First-principles data

Q: What does r2SCAN ΔSCF on r2SCAN+rVV10 geometries give for a C atom (bonded to 2 H, O and C) of intact adsorbed EtOH on adsorbate-free Cu (111) facet (adsorbed at an areal density of 1.14/nm²) (remark: not checked against measurements; the hole is probably overscreened in this small cell)?
A: The core-level C 1s binding-energy shift (relative to C bonded to 2 H, O and C in gaseous EtOH, after adding the adsorbate-free surface's work function) is -0.86 eV and the final-state (screening) part of the C 1s shift (relative to C bonded to 2 H, O and C in gaseous EtOH, after adding the adsorbate-free surface's work function) is -2.26 eV.

Q: What does HSE06 ΔSCF on r2SCAN+rVV10 geometries give for a C atom (bonded to O and 2 C, and to O of the surface) of intact adsorbed acetylacetone (enol) on hydroxylated monoclinic HfO2 (-111) facet with 2.3 terminal OH and 2.3 μ-OH groups per nm² (adsorbed at an areal density of 0.76/nm²) (remark: not checked against measurements; at best metastable, as a reacted form is lower; a bond of the surface opens)?
A: The C 1s core-level binding energy shift ΔEB referenced to C bonded to O and 2 C in the free Hacac molecule (1.31, 1.38 and 1.49 Å from its heavy neighbors) is -0.05 eV.

Q: What does PBEsol ΔSCF on r2SCAN+rVV10 geometries give for a C atom (bonded to 3 H and C; 2.1 Å above the adsorbate-free surface's top heavy atom) of intact adsorbed acetylacetone (enol) on Ru(0001) with one hcp-bound O atom per four top-layer Ru atoms (2×2 periodicity) (adsorbed at an areal density of 0.99/nm²) (remark: not checked against measurements)?
A: The core-level C 1s binding-energy shift (relative to C bonded to 3 H and C in gaseous Hacac, 1.50 Å from its heavy neighbour, after adding the adsorbate-free surface's work function) is -1.01 eV.

Task: estimate the HSE06 ΔSCF on r2SCAN+rVV10 geometries result for a C atom (bonded to 3 H and N; one of 6 alike) of intact adsorbed ZrCp(NMe2)3 on clean amorphous InGaZnO4 surface (adsorbed at an areal density of 0.86/nm²) (remark: not checked against measurements; one small patch, and a learned potential made the glass; at best metastable, as a reacted form is lower).
Answer: XPS chemical shift of C 1s relative to carbon bonded to 3 H and N in gaseous cyclopentadienyl tris(dimethylamino)zirconium 0.43 eV